Simulation summary

rutile TiO₂ with 1 Ti replaced by Sn in a supercell of 8 formula units ((101) film clamped to the lattice of MoO2, space group P1, the ideal rutile cell's axes) was studied in DFT (LDA) (remark: not checked against measurements; for one orientation of the dopants), where its a-axis lattice constant equals 4.593 Å, its b-axis lattice constant equals 4.814 Å, its c equals 2.926 Å, its V_cell/Z equals 32.32 Å^3 and its max. cell-angle deviation from 90° equals 2.4 degrees.

Within DFT-r2SCAN, polar orthorhombic (Pca21) HfO2 with Sc on 6.25% of the cation sites and Ta on 6.25% of the cation sites (stress-free, one quasi-random Hf28Sc2Ta2O64 cell) (remark: not checked against measurements) is found to have an a-axis lattice constant of 5.239 Å, a b lattice parameter of 5.018 Å and a lattice parameter c of 5.051 Å.

a rutile-based superlattice of TiO₂ and SiO₂ layered parallel to the (100) plane (5 and 1 cation planes in turn, stress-free, space group P2/m, the ideal rutile cell's axes) was studied in DFT (LDA) (remark: not checked against measurements), where its a-axis lattice constant equals 4.516 Å, its b-axis lattice constant equals 4.477 Å, its c equals 2.875 Å, its V_cell/Z equals 29.07 Å^3 and its max. cell-angle deviation from 90° equals 0.4 degrees.

Within DFT-r2SCAN, the polar o-phase of HfO₂ (Pca2₁) ((001) film at 0% biaxial strain) (remark: not checked against measurements) is found to have an a-axis lattice constant of 5.247 Å, a b lattice parameter of 5.030 Å and a lattice parameter c of 5.059 Å.

wurtzite AlN co-doped with Ca (25% of cation sites) and Hf (25% of cation sites) (stress-free, one quasi-random Al24Ca12Hf12N48 cell) was studied in DFT (LDA) (remark: not checked against measurements), where its a-axis lattice constant equals 3.396 Å and its lattice parameter c equals 5.053 Å.

Within DFT-PBEsol, layered hexagonal phase of Al₀.₆₇Sc₀.₃₃N with an yttrium cation fraction of 8.33%, constrained to stay flat (clamped to the wurtzite phase's (0001) plane at -1% biaxial strain, one quasi-random Al28Sc16Y4N48 cell) (remark: not checked against measurements) is found to have an a-axis lattice constant of 3.300 Å and a lattice parameter c of 4.583 Å.

Lu-substituted wurtzite GaN (16.7% cation-site substitution) (stress-free, one quasi-random Ga40Lu8N48 cell) was studied in DFT-HSE06 (remark: not checked against measurements), where its a-axis lattice constant equals 3.277 Å and its lattice parameter c equals 5.238 Å.

a rutile-based superlattice of TiO₂ and SnO₂ layered parallel to the (100) plane (3 and 1 cation planes in turn, stress-free, space group P2, the ideal rutile cell's axes) was studied in DFT-PBEsol (remark: not checked against measurements), where its a-axis lattice constant equals 4.648 Å, its b-axis lattice constant equals 4.641 Å, its c equals 3.012 Å, its V_cell/Z equals 32.48 Å^3 and its max. cell-angle deviation from 90° equals 0.1 degrees.

In experiments on PdBe (Pm-3m), a = 2.82 Å (CsCl type, 298 K). Within RPBE, B2 PdBe (remark: the lattice has imaginary phonons at 295 K in one or more functionals) is found to have a cell parameter a of 2.8497 Å.

Within DFT-PBEsol, B-substituted wurtzite GaN (8.33% cation-site substitution) (stress-free, one quasi-random Ga44B4N48 cell) (remark: not checked against measurements) is found to have an a-axis lattice constant of 3.130 Å and a lattice parameter c of 5.102 Å.

Y₂Ni₂In [P4/mbm, no. 127] was studied in DFT-r2SCAN, where its cell parameter a equals 7.368 Å and its c equals 3.665 Å.

zinc blende AlN with Zn on 16.7% of the cation sites and V on 8.33% of the cation sites (stress-free, one quasi-random Al36Zn8V4N48 cell) was studied in r2SCAN+rVV10 (remark: not checked against measurements), where its a-axis lattice constant equals 4.409 Å.

Experimentally, YGa2 (P6/mmm) has a = 4.217, c = 4.111 Å (AlB2 type). YGa₂ [P6/mmm, no. 191] was studied in DFT-r2SCAN (remark: the lattice has imaginary phonons at 295 K in one or more functionals), where its cell parameter a equals 4.176 Å and its c equals 4.136 Å.

Within DFT-PBEsol, the Sr₂TiO₄ member of the Ruddlesden-Popper homologous series ((001) film clamped to the lattice of LaNiO3, space group I4/mmm, the ideal Ruddlesden-Popper cell's axes a ≤ b) (remark: not checked against measurements) is found to have an a-axis lattice constant of 3.796 Å, a b-axis lattice constant of 3.796 Å, a c of 12.668 Å, a V_cell/Z of 91.25 Å^3 and an avg. ∠M–X–M (X = anion linking MX₆ octahedra) of 180.0 degrees.

Er-substituted wurtzite AlN (50% cation-site substitution) (stress-free, one quasi-random Al24Er24N48 cell) was studied in r2SCAN+rVV10 (remark: not checked against measurements), where its a-axis lattice constant equals 3.486 Å and its lattice parameter c equals 5.128 Å.

wurtzite ZnO with substitutional Li on 8.33% of cations, charge-compensated by O vacancies on 4.17% of the O sublattice (stress-free, one quasi-random Zn44Li4O46 cell) was studied in r2SCAN+rVV10 (remark: not checked against measurements), where its a-axis lattice constant equals 3.228 Å and its lattice parameter c equals 5.203 Å.

Within r2SCAN+rVV10, wurtzite AlN co-doped with Mg (16.7% of cation sites) and Ta (8.33% of cation sites) ((0001) film at +1% biaxial strain, one quasi-random Al36Mg8Ta4N48 cell) (remark: not checked against measurements) is found to have an a-axis lattice constant of 3.212 Å and a lattice parameter c of 4.982 Å.

layered hexagonal AlN co-doped with 8.33 cat% Ca and 8.33 cat% Zr, held flat (stress-free, one quasi-random Al40Ca4Zr4N48 cell) was studied in DFT (LDA) (remark: not checked against measurements), where its a-axis lattice constant equals 3.366 Å and its lattice parameter c equals 4.253 Å.

polar orthorhombic (Pca21) ZrO₂ with La on 6.25% of the cation sites and H on 3.12% of the anion sites (stress-free, one quasi-random Zr30La2O62H2 cell) was studied in DFT-r2SCAN (remark: not checked against measurements), where its a-axis lattice constant equals 5.311 Å, its b lattice parameter equals 5.102 Å and its lattice parameter c equals 5.135 Å.

polar orthorhombic (Pca21) ZrO₂ with Nb on 6.25% of the cation sites and N on 3.12% of the anion sites (stress-free, one quasi-random Zr30Nb2O62N2 cell) was studied in DFT-PBEsol (remark: not checked against measurements), where its a-axis lattice constant equals 5.254 Å, its b lattice parameter equals 5.039 Å and its lattice parameter c equals 5.067 Å.

GaN, layered hexagonal, buckling suppressed by constraint, Zr dopant on 12.5% and compensating V_cation on 4.17% of cation sites (stress-free, one quasi-random Ga40Zr6N48 cell) was studied in DFT (LDA) (remark: not checked against measurements), where its a-axis lattice constant equals 3.333 Å and its lattice parameter c equals 4.661 Å.

Within DFT (LDA), Mg-substituted wurtzite ZnO (33.3% cation-site substitution) (stress-free, one quasi-random Zn32Mg16O48 cell) (remark: not checked against measurements) is found to have an a-axis lattice constant of 3.205 Å and a lattice parameter c of 5.118 Å.

zinc and niobium co-doped zinc blende GaN, 4.17 at.% Zn and 2.08 at.% Nb on the cation sublattice (stress-free, one quasi-random Ga45Zn2NbN48 cell) was studied in DFT-r2SCAN (remark: not checked against measurements), where its a-axis lattice constant equals 4.512 Å.

cerium-doped ZrO₂ in the polar Pca2_1 phase, Ce on 3.12% of cation sites (stress-free, one quasi-random Zr31CeO64 cell) was studied in DFT-HSE06 (remark: not checked against measurements), where its a-axis lattice constant equals 5.277 Å, its b lattice parameter equals 5.070 Å and its lattice parameter c equals 5.096 Å.

Al-substituted wurtzite Ga₀.₇₅Sc₀.₂₅N (8.33% cation-site substitution) (stress-free, one quasi-random Ga32Sc12Al4N48 cell) was studied in DFT-PBEsol, where its a-axis lattice constant equals 3.264 Å and its lattice parameter c equals 5.175 Å.

Al–Si co-doped polar o-phase ZrO₂ (Pca2_1) with Al on 12.5% and Si on 6.25% of cation sites, compensated by vacancies on 3.12% of O sites (stress-free, one quasi-random Zr26Al4Si2O62 cell) was studied in DFT-PBEsol (remark: not checked against measurements; the polar phase is strongly distorted), where its a-axis lattice constant equals 5.246 Å, its b lattice parameter equals 4.995 Å and its lattice parameter c equals 5.018 Å.

Within DFT-HSE06, Al- and Ta-codoped o-HfO₂ (Pca2₁), Al at 3.12% and Ta at 3.12% of the cation sublattice (stress-free, one quasi-random Hf30AlTaO64 cell) (remark: not checked against measurements) is found to have an a-axis lattice constant of 5.247 Å, a b lattice parameter of 5.016 Å and a lattice parameter c of 5.050 Å.

an anatase TiO₂ supercell of 8 formula units with 2 Sc and 1 W substituting for Ti (lowest arrangement found, stress-free, space group P1, the ideal anatase cell's axes a ≤ b) was studied in DFT-PBEsol (remark: not checked against measurements), where its a-axis lattice constant equals 3.819 Å, its b-axis lattice constant equals 3.826 Å, its c equals 9.796 Å, its V_cell/Z equals 35.79 Å^3 and its max. cell-angle deviation from 90° equals 0.2 degrees.

B-substituted wurtzite AlN (16.7% cation-site substitution) ((0001) film at -1% biaxial strain, one quasi-random Al40B8N48 cell) was studied in DFT (LDA) (remark: not checked against measurements), where its a-axis lattice constant equals 2.972 Å and its lattice parameter c equals 4.841 Å.

layered hexagonal phase of AlN with a scandium cation fraction of 33.3%, constrained to stay flat (clamped to the wurtzite phase's (0001) plane at -3% biaxial strain, one quasi-random Al32Sc16N48 cell) was studied in DFT-PBEsol (remark: not checked against measurements), where its a-axis lattice constant equals 3.170 Å and its lattice parameter c equals 4.607 Å.

Ba3Pt4Al4 [Cmcm] (axes b < a < c) was studied in DFT-r2SCAN, where its cell parameter a equals 10.704 Å, its b lattice parameter equals 8.185 Å and its c equals 12.005 Å.

Ca- and Mo-codoped o-HfO₂ (Pca2₁), Ca at 6.25% and Mo at 6.25% of the cation sublattice (stress-free, one quasi-random Hf28Ca2Mo2O64 cell) was studied in DFT-PBEsol (remark: not checked against measurements), where its a-axis lattice constant equals 5.234 Å, its b lattice parameter equals 5.027 Å and its lattice parameter c equals 5.055 Å.